First-principles data

Cu2O(100) with 5.6 bridging OH per nm² (a model of copper's native oxide), reaction C5H7O2* + H2 → Hacac + H* at a full inhibitor layer of acetylacetone (enol) (bound by Hacac + OH* → C5H7O2* + H2O; 2.8 per nm²), 1.43 nm² cell
functional: r2SCAN+rVV10
product-state length of the newly formed H–Cu bond: 1.57 Å